Calculated properties

Compound & Space group & Case & Method & Remark & Result \\
\hline
boron nitride (BN) & #216 & Mg-on-B substitution (Mg_B), defect charge +1, spin moment 2 μB, concentration 1·10²⁰ cm⁻³, neglecting scattering by free electrons and holes & r2SCAN + T-matrix and Boltzmann transport & this method missed its lab check on dopants that give free carriers; the defect's scattering is probably a little low; leaves out scattering by the defect's spin or reorientation; rough, as its spin state depends on the k-points; sensitive to a small gap between the defect's levels & relative lowering of the 300 K lattice thermal conductivity 56 %; defect contribution to the thermal resistivity at room temperature 1.6 m K/kW \\
gas-phase reaction WF6 + SiH(OSiH3)3 → W(Si(OSiH3)3)F5 + HF & - & second reactant: a molecular model of a hydride; surface modeled: silica & PW6B95-D3(BJ)//ωB97X-D3(BJ) & not checked against measurements & H(TS) − H(separated reactants) at 298 K on the singlet (S = 0) surface 200.3 kJ mol⁻¹ \\
amorphous In-Ga-Zn-O (In:Ga:Zn = 5:1:3) & - & In atom (bonded to 6 O; 3.65 Å from the defect) at interstitial H (charge -1; as a hydroxyl; nearest metals Zn at 2.4 Å, In at 2.6 Å, Zn at 2.6 Å, In at 2.7 Å and Zn at 2.9 Å) & DFT-r2SCAN & such values missed their lab check, which had only other elements; a learned potential made the glass; it may ionize in a larger cell; metals trap two of the electrons, and in HSE06 such forms are almost never as stable as charge +1; includes a lasting rearrangement of the glass & ¹¹⁵In NQCC (C_Q) -180 MHz; η (EFG) 0.69 \\
wurtzite AlN & P63mc & P on N's site, charge +1, spin 1/2, about C3v symmetry, nucleus: Al with 4 N at 1.86 to 1.92 Å, 4.79 Å from the atom with the most spin, mean of 3 alike & DFT-HSE06 & the sign means little, as η is near 1 & ²⁷Al quadrupolar coupling constant 5.39 MHz; quadrupole asymmetry parameter 0.98 \\
gaseous CF2=CFCH=CH2 & - & name: 1,1,2-trifluoro-1,3-butadiene & ωB97X-D3(BJ) & - & E_ZPE 1.720 eV \\
amorphous InGaZnO4 & - & In atom (bonded to 6 O; 2.60 Å from the defect) at interstitial H (charge +1; as a hydroxyl; nearest metals In at 2.6 Å, In at 2.7 Å, Ga at 3.0 Å, Ga at 3.0 Å and Zn at 3.4 Å) & LAK on r2SCAN geometries & such values missed their lab check, which had only other elements; a learned potential made the glass & ¹¹⁵In NQCC (C_Q) -228 MHz \\
freestanding HfO2 membrane with (011) faces and 8 cation layers, derived from the polar oIII polymorph (Pca2_1) & - & 1×2 slab, polar c axis, 1 added F⁻ at the positive face and as many F on O sites at the negative face per 74 Å² cell & one-shot HSE06 on r2SCAN+rVV10 orbitals and geometries & not checked against measurements; includes the effect of the field from its faces' net charge; rough, as the bare film leaves this phase & reaction energy per pair of surface charges added to the bare film, consuming HF and releasing H2O (negative = favorable) -0.925 eV \\
NbCl5 on Si-terminated NbSi2(10-12) & - & - & optB88-vdW//rev-vdW-DF2 & the same calculation in rev-vdW-DF2 missed its lab check on binding energies & harmonic Gibbs free energy of adsorption at 10 Pa and 200 °C -0.98 eV; harmonic Gibbs free energy of adsorption at 10 Pa and 300 °C -0.69 eV; harmonic Gibbs free energy of adsorption at 10 Pa and 400 °C -0.41 eV \\
ZrCoP & Pnma & r2SCAN structure, axes b < a < c & LAK & - & ballistic conductance per unit area across the (001) plane 0.0597 ×10¹⁵ S/m²; ballistic conductance per unit area across the (100) plane 0.0480 ×10¹⁵ S/m²; ballistic conductance per unit area across the (010) plane 0.0757 ×10¹⁵ S/m²; ballistic conductance per unit area across the (110) plane 0.0709 ×10¹⁵ S/m²; ballistic conductance per unit area across the (101) plane 0.0569 ×10¹⁵ S/m²; ballistic conductance per unit area across the (011) plane 0.0731 ×10¹⁵ S/m² \\
iridium (Ir) & #225 & Ir-site Fe impurity at the edge dislocation (b = 1/2⟨110⟩), b = 1/2⟨110⟩, ξ ∥ ⟨112⟩, (111) glide plane, defect repeated periodically every 9.4 Å along the line & DFT-PBEsol & the same calculation in r2SCAN missed its lab check in other metals & binding energy to the dislocation (positive = attractive) 0.43 eV \\
cristobalite-like germanium diselenide & #122 & Fe-on-Ge substitution (Fe_Ge) & DFT-HSE06 & this method missed its lab check on levels & FWHM at room temperature of the luminescence from hole capture by a centre of charge -2 0.25 eV \\
gas-phase reaction Ca(dmp)2 → Ca(dmp) + dmp & - & dmp: 3-dimethylaminopropyl & a collision-limit estimate on r2SCAN-D4//PBE0-D3(BJ) & not checked against measurements & upper-limit estimate of log10(k∞ / s⁻¹) at T = 200 °C -6.9; upper-limit estimate of log10(k∞ / s⁻¹) at T = 300 °C -2.0; upper-limit estimate of log10(k∞ / s⁻¹) at T = 400 °C 1.4 \\
vacuum-separated ZrO2 (011) slab containing 8 cation layers and constructed from the monoclinic structure (space group P21/c) & - & 2 O removed per 38 Å² of each surface, with 2 F added in place of each & r2SCAN+rVV10 & not checked against measurements & layer-averaged cation Bader charge (cation layer 1 from the surface, mean of top and bottom) 2.73 e; layer-averaged cation Bader charge (cation layer 2 from the surface, mean of top and bottom) 2.69 e; layer-averaged cation Bader charge (cation layer 3 from the surface, mean of top and bottom) 2.67 e; layer-averaged cation Bader charge (cation layer 4 from the surface, mean of top and bottom) 2.67 e \\
α-silicon nitride & - & B-on-Si substitution (B_Si), 6c site, 4-fold coordinated by nitrogen, average site–N distance 1.73 Å & DD-RSH-CAM & this method missed its lab check on levels & emission FWHM at room temperature for electron capture in charge state 0 0.75 eV \\
gas-phase reaction WOF4 → WF4 + O & - & - & ωB97M(2)//PBE0-D3(BJ) & not checked against measurements & bond strength as the dissociation enthalpy at T = 298 K 695.9 kJ mol⁻¹ \\
reaction Cu(acac)2* → Cu(CH3C(O)CHC(CH2)O)(acac)* + H* on Al-terminated θ-CuAl2(001) precovered with 1.1 acac per nm² & - & 1.83 nm² cell, acac: acetylacetonate & harmonic transition-state theory on optB88-vdW//rev-vdW-DF2 & the same calculation in rev-vdW-DF2 missed its lab check on clean surfaces' barriers; may be too fast, as any rise to the separated fragments isn't counted & log10 of the reactive sticking coefficient at 300 °C, neglecting site blocking by the layer 0.0 \\
ruthenium metal (Ru) & #194 & hop of a single Cu impurity into an adjacent Ru vacancy, hop length 2.7 Å, hop vector (1, 1, 0) in units of the lattice vectors a, b, c & PBEsol + a wind-force scattering model & the same calculation in r2SCAN missed its lab check; the calculated sign isn't robust; its sign is often wrong in transition metals & electromigration wind-force coefficient K, Z*_wind × ρ, with j parallel to the jump vector (negative = force in the direction of electron flow) 1 uOhm cm \\
GaN (wurtzite) & - & (0001) film, εxx = εyy = +1% & DFT-r2SCAN & not checked against measurements & a 3.216 Å; lattice constant c 5.160 Å \\
amorphous Ga-Zn-O with Ga:Zn = 1:5 & - & O atom (neighbours Zn at 1.83 Å (which has 3 O), Zn at 1.93 Å (4 O), Zn at 1.94 Å (4 O); 3.13 Å from the defect) at an O vacancy (charge +1; the missing O was bonded to 1 Ga and 3 Zn; nearest metals Ga at 1.7 Å, Zn at 1.9 Å, Zn at 2.5 Å, Zn at 2.7 Å and Ga at 3.2 Å) & DFT-r2SCAN & not checked against measurements; a learned potential made the glass; this form is never the stable one in HSE06 & isotropic component of the ¹⁷O hyperfine tensor -46.4 MHz; smallest-magnitude principal value of the ¹⁷O hyperfine tensor -31.2 MHz; principal value of A(¹⁷O) with the second-largest magnitude -31.5 MHz; largest-magnitude ¹⁷O A-tensor principal component -76.5 MHz \\
one Hf atom on free-standing monolayer 1H-WS2 with O in place of one S of the upper face & - & - & RPBE on r2SCAN+rVV10 geometries & not checked against measurements & energy barrier for penetration through the sheet from above, measured from the landing site 4.08 eV; activation energy for passing through the sheet from below, starting from the landing site 2.76 eV \\
freestanding Hf0.5Zr0.5O2 membrane with (010) faces and 6 cation layers, derived from the polar oIII polymorph (Pca2_1) & - & spontaneous polarization along c, Hf/Zr/Hf/Zr plane sequence, top and bottom surfaces each with 3 H2O added per 27 Å² & r2SCAN+rVV10 & not checked against measurements & energy with respect to the bulk monoclinic (P21/c) phase and isolated H2O at 0 K -92.2 meV per cation; E(parent bulk) − E(monoclinic P21/c bulk) 38.7 meV per cation \\
an isolated pair of neutral Rb and W atoms & - & lowest electronic state found, the interaction energy over the bare nuclei's repulsion & scalar-relativistic r2SCAN & not checked against measurements; lacks spin-orbit coupling, which matters here & screening function at r = 1.1 Å 0.00408; screening function at r = 1.2 Å 0.00292; screening function at r = 1.3 Å 0.00210; screening function at r = 1.4 Å 0.00151; screening function at r = 1.5 Å 0.00109; screening function at r = 1.6 Å 0.000789 \\
Ru(EtCp)2 adsorbed on bare rutile SnO2(110) & - & coverage 0.78 per nm², intact & r2SCAN+rVV10 & - & net Bader charge of the adsorbate 0.27 e; ΔE_vac on adsorption -1.57 eV \\
clean silicon (001) 2×1 surface with one antimony atom just beneath the site & - & reaction AsH3(g) → AsH2* + H* (dissociative adsorption) at the two atoms of one dimer (bare Si and bare Si), surface cell area 2.36 nm² & transition-state theory on rev-vdW-DF2//r2SCAN+rVV10 & r2SCAN+rVV10 missed its lab check on barriers; its electronic state is in doubt & log10 of the surface reaction rate constant in s⁻¹, starting from the adsorbed state, at 800 °C 10.0; log10 of the surface reaction rate constant in s⁻¹, starting from the adsorbed state, at 1000 °C 10.5 \\
clean molybdenum (110) surface & - & MoCl5 adsorbed on a full inhibitor layer of butanoic acid (bound by nPrCOOH → C4H7O* + O* + ½ H2; 3.9 per nm²), 1.54 nm² supercell, gas pressure 10 Pa & transition-state theory on optB88-vdW//r2SCAN+rVV10 & not checked against measurements; the adsorbed precursor is ionized, so this holds only at about one per cell; with estimated vibrations & log10(equilibrium coverage) of the molecularly adsorbed species at 400 °C, as a fraction of sites and with reactions neglected -4.3 \\
gas-phase reaction Ga(tBu)3 → GaH(tBu)2 + Me2C=CH2 & - & - & PBE0-D3(BJ) & not checked against measurements & ΔrH(298 K) 81.4 kJ mol⁻¹; reaction entropy at a temperature of 298 K and a pressure of 1 bar 202 J/(mol K) \\
tantalum mononitride (TaN) & #187 & Ti diffusing interstitially & HSE06 on r2SCAN geometries & not checked against measurements; a lower path may be missing; a hybrid on so coarse a k-mesh is unreliable in a metal & barrier to migration parallel to the (001) plane 2.54 eV \\
an O vacancy near the interface of GeO2 on Ge(001) & - & 0.1 Å into the amorphous GeO2 from interface 2, at a site bonded to 2 Ge & HISS & one site in one model; the same calculation in HSE06 missed its lab check & effective correlation energy U for defect charge q = -1 -1.31 eV \\
amorphous Al2O3 film surface with an areal OH density of 7.2/nm² & - & H2 adsorbed on a full inhibitor layer of iodoethane (bound by EtI + H* → C2H5* + HI; 4.5 per nm²), 1.11 nm² surface unit cell & transition-state theory on r2SCAN+rVV10 & this method missed its lab check on layers' densities and losses; one patch of a glass that a learned potential made; the slab has a lower form & molecular desorption activation energy from the local Arrhenius slope at 250 °C 0.02 eV; log₁₀ of the Arrhenius prefactor for desorption of the intact molecule, in s⁻¹, at 250 °C 13.2; 150 °C rate constant for desorption as the intact molecule, as log10(k/s⁻¹) 12.9; 250 °C rate constant for desorption as the intact molecule, as log10(k/s⁻¹) 13.0; 350 °C rate constant for desorption as the intact molecule, as log10(k/s⁻¹) 13.0; 450 °C rate constant for desorption as the intact molecule, as log10(k/s⁻¹) 13.0 \\
electron-impact cracking of GaBr3(C2H4) gas to GaBr3⁺ + C2H4 + 2e⁻ & - & - & r2SCAN-D4//ωB97X-D3(BJ) & not checked against measurements & 0 K thermochemical threshold energy 10.61 eV \\
gaseous Hf(NMe2)3(OMe) & - & name: tris(dimethylamido)(methoxo)hafnium & ωB97X-D3(BJ) & - & E_ZPE 7.791 eV \\
interstitial-type H defect near the boundary of non-crystalline SiO2 on non-crystalline InGaZnO4 & - & amorphous InGaZnO4 layer, 0.9 Å away from interface 1, bonded to 1 oxygen when the charge is +1 and to 2 gallium when it is -1 & TASK & one site in one model; shallow levels aren't counted & charge state stable throughout the band gap of amorphous InGaZnO4 1 e \\